First-principles data

r2SCAN+rVV10 predicts that a shorted capacitor of tetragonal (P4mm) BaTiO3 (001) between SrO-ended SrRuO3(001) electrodes (17 cation planes thick, ending in TiO2, cubic perovskite SrRuO3 strained to fit the film, abrupt single-domain model, with Hf in place of all the outermost cations at its top interface, polarized away from the top interface) (remark: not checked against measurements) has an out-of-plane zero-field polarization of the structure in the film's middle of 24.6 μC/cm², an electric displacement field in the film's middle of 23.5 μC/cm², an out-of-plane strain in the film's middle (relative to the bulk at the same in-plane lattice) of -0.8 % and a mean out-of-plane polar cation-anion offset in the bulk of 0.14 Å.
r2SCAN+rVV10 gives the Ru/o-Hf₀.₅Zr₀.₅O₂/Ru stack in short circuit ((111)-oriented Pca2_1 film, (0001)-oriented metal) (6 cation planes thick, ordered alloy, hcp Ru strained to fit the film, abrupt single-domain model, polarization counted from cubic fluorite, with La in place of all the outermost cations and 1/2 O removed for each outermost cation at its top interface, polarized away from the top interface) (remark: not checked against measurements) an out-of-plane zero-field polarization of the structure in the film's middle (counted from cubic fluorite) of 28.4 μC/cm², an electric displacement field in the film's middle of 26.9 μC/cm², an out-of-plane strain in the film's middle (relative to the bulk at the same in-plane lattice) of 0.0 % and a mean out-of-plane polar cation-anion offset in the bulk of 0.17 Å.
r2SCAN+rVV10 predicts that the Mo/o-Hf₀.₅Zr₀.₅O₂/Mo stack in short circuit ((001)-oriented Pca2_1 film, (110)-oriented metal) (8 cation planes thick, ordered alloy, bcc Mo strained to fit the film, abrupt single-domain model, polarization counted from cubic fluorite, with Ta in place of all the outermost cations and 1/2 O added for each outermost cation at its top interface, polarized away from the top interface) (remark: not checked against measurements) has an out-of-plane zero-field polarization of the structure in the film's middle (counted from cubic fluorite) of 48.7 μC/cm², an electric displacement field in the film's middle of 47.3 μC/cm², an out-of-plane strain in the film's middle (relative to the bulk at the same in-plane lattice) of 0.0 % and a mean out-of-plane polar cation-anion offset in the bulk of 0.29 Å.
r2SCAN+rVV10 gives the W/o-Hf₀.₅Zr₀.₅O₂/W stack in short circuit ((001)-oriented Pca2_1 film, (110)-oriented metal) (8 cation layers thick, ordered alloy, bcc W strained to match the film, abrupt interfaces, single domain, polarization relative to cubic fluorite, 1/2 extra O per outermost cation at the top interface, P pointing away from that interface) (remark: not checked against measurements) an out-of-plane zero-field polarization of the structure in the film's middle (counted from cubic fluorite) of 58.1 μC/cm², an electric displacement field in the film's middle of 58.6 μC/cm², an out-of-plane strain in the film's middle (relative to the bulk at the same in-plane lattice) of -0.2 % and a mean out-of-plane polar cation-anion offset in the bulk of 0.29 Å.